crystal & system & functional & remark & integrated IR absorption intensity per cell, polarised along the surface normal [km/mol] \\
\hline
α-cristobalite SiO2(101) with 4.9 single silanols per nm² & band of the Si-O stretch of OH bonded to Si (mixed with the motion of the slab's own bonds; one mode per cell) at the reacting site after the step O-HfCl3* + H2 → O-HfHCl2* + HCl (earlier: HfCl4 binds at O-H and loses Cl as HCl), 1.6 nm² cell & DFT-PBEsol & not checked against measurements; the product may have lower forms & 8.2 \\